DFT results

HSE06 hybrid DFT run on HfO2 [#29], V_O–V_O pair, charge +1, spin 1/2, on the O site with 3 Hf at a mean 2.10 Å and the O site with 4 Hf at a mean 2.18 Å, about C1 symmetry, nucleus: Hf with 6 O at 2.03 to 2.20 Å, 5.12 Å from the atom with the most spin (remark: hardly checked against measurements for such a metal; the electron may be partly the host's own; the orbital term is left out, and may be large; the isotropic part lacks core polarization) finished: principal ¹⁷⁷Hf hyperfine value (smallest in size) = 14.0 MHz, principal ¹⁷⁷Hf hyperfine value (middle in size) = 14.3 MHz, principal ¹⁷⁷Hf hyperfine value (largest in size) = 18.1 MHz